Simulation summary

With HSE06-D3//r²SCAN+rVV10, we obtain for adsorbed HCOOH on rutile TiO2(110) after fluorination to 5.2 terminal plus 5.2 bridging F per nm² (molecular adsorption, coverage 0.87 nm⁻²) (remark: not checked against measurements; depends on the slab's thickness; the surface is metastable, as it has a lower form) an adsorption energy (negative if bound) of -0.31 eV. Calculations on adsorbed H2O on Rh(100) with RPBE//rev-vdW-DF2 (remark: the same calculation in rev-vdW-DF2 missed its lab check) yield an adsorption energy (negative if bound) of -0.12 eV. With RPBE//rev-vdW-DF2, we obtain for AlH2Cl adsorbed on Al/Cu-terminated θ-CuAl2(101) (remark: the same calculation in rev-vdW-DF2 missed its lab check) an adsorption energy (negative if bound) of -1.04 eV and a formation energy (against Al(s), HCl(g) and H2(g)) of -1.24 eV. With r²SCAN+rVV10, we obtain for NF3 on the GaN(0001) surface with 3/4 ML OH and 1/4 ML H2O on the top Ga atoms (molecular adsorption, coverage 0.95 nm⁻²) (remark: not checked against measurements; the slab has an unscreened polarization field; the surface is metastable, as it has a lower form; at best metastable, as a reacted form is lower in r2SCAN+rVV10) an adsorption energy (negative if bound) of -0.23 eV. Calculations on CO adsorbed on the O-precovered (6.6 nm⁻²), Al/Co-terminated CoAl(110) surface (slab cell with a surface area of 0.91 nm²) with rev-vdW-DF2 (remark: this method missed its lab check on clean surfaces; the program warned about an electronic state) yield an adsorption energy (negative if bound) of -2.32 eV and a change in adsorption energy from the clean surface (positive if weaker) of -0.02 eV. Calculations on the CO2 adsorbate on a tetragonal MoSi2(112) slab with Si termination and a pre-existing O adlayer of 12.1 atoms nm⁻² (slab cell with a surface area of 1.24 nm²) with RPBE//rev-vdW-DF2 (remark: the same calculation in rev-vdW-DF2 missed its lab check on clean surfaces; the surface itself rearranges; the layer rearranges into a higher form than its reference, and a lower one may exist; the layer has a lower arrangement that the search missed; may include a further rebuilding of the surface) yield an adsorption energy (negative if bound) of 0.45 eV and a change in adsorption energy from the clean surface (positive if weaker) of 0.56 eV. With r²SCAN+rVV10, we obtain for SiH2Cl2 adsorbed on bare tetragonal W2N(001), of the β-Mo2N type (coverage 0.68 per nm², intact) (remark: this method missed its lab check; the surface is metastable, as it has a lower form; at best metastable, as a reacted form is lower in r2SCAN+rVV10) an adsorption energy (negative if bound) of -1.04 eV. Calculations on SiH3N(CH3)2 adsorbate on the Si-terminated (111) surface of CoSi2 precovered with 4.0 C₅H₅ per nm² (slab cell with a surface area of 1.49 nm²) with RPBE//rev-vdW-DF2 (remark: the same calculation in rev-vdW-DF2 missed its lab check on clean surfaces; an adsorbed state may be short-lived; the layer has a lower arrangement that the search missed) yield an adsorption energy (negative if bound) of 0.28 eV. With r²SCAN+rVV10, we obtain for CoCp(CO)2 adsorbed on amorphous HfO2 with 6.7 F per nm² (molecular adsorption, coverage 0.84 nm⁻²) (remark: not checked against measurements; one small patch, and a learned potential made the glass; the surface is metastable, as it has a lower form) an adsorption energy (negative if bound) of -1.32 eV. Calculations on Ta(CH3)3Cl2* on Si-terminated TaSi2(10-12) precovered with 11.8 Si*/nm² (slab cell with a surface area of 1.53 nm²) with RPBE//rev-vdW-DF2 (remark: the same calculation in rev-vdW-DF2 missed its lab check on clean surfaces) yield an adsorption energy (negative if bound) of 0.52 eV and a change in adsorption energy from the clean surface (positive if weaker) of -0.35 eV. With RPBE-D3//r²SCAN+rVV10, we obtain for Si2H6 on fluorinated bixbyite In2O3(111) (3.4 bridging F/nm²) (molecular adsorption, coverage 0.56 nm⁻²) (remark: not checked against measurements; at best metastable, as a reacted form is lower in r2SCAN+rVV10; a bond of the surface opens) an adsorption energy (negative if bound) of -0.28 eV. Calculations on Al(CH3CH(CH2)CH3)2(iPr-amd) adsorbed on Al-terminated NiAl(100) (iPr-amd: N,N'-diisopropylacetamidinate) with optB88-vdW//rev-vdW-DF2 (remark: the same calculation in rev-vdW-DF2 missed its lab check) yield an adsorption energy (negative if bound) of -2.22 eV and a formation energy (against Al(s), CH4(g), NH3(g) and H2(g)) of 7.90 eV. With optB88-vdW//rev-vdW-DF2, we obtain for HCOOH on the (0001) face of ruthenium precovered by N,N′-dimethylacetamidinate at 3.1 per nm² (1.59 nm² cell, Me-amd: N,N'-dimethylacetamidinate) (remark: the same calculation in rev-vdW-DF2 missed its lab check on clean surfaces) an adsorption energy (negative if bound) of -0.58 eV. With r²SCAN+rVV10, we obtain for MoO2Cl2 adsorbed on Si(111), with one F on each top Si atom (coverage 0.87 per nm², intact) (remark: not checked against measurements; an idealized termination) an adsorption energy (negative if bound) of -0.46 eV. With rev-vdW-DF2//r²SCAN+rVV10, we obtain for Ta(NMe2)5 adsorbed on Ge(100)-(2×1), with one H on each dimer atom (molecular adsorption, coverage 0.78 nm⁻²) (remark: not checked against measurements; at best metastable, as a reacted form is lower in r2SCAN+rVV10) an adsorption energy (negative if bound) of -0.73 eV. With r²SCAN+rVV10//rev-vdW-DF2, we obtain for Ru(CO)4 adsorbed on Ru/Si-terminated CsCl-type RuSi(110) precovered with 5.1 Cl per nm² (slab cell with a surface area of 0.97 nm²) (remark: the same calculation in rev-vdW-DF2 missed its lab check on clean surfaces; the layer rearranges into a higher form than its reference, and a lower one may exist) an adsorption energy (negative if bound) of -3.38 eV.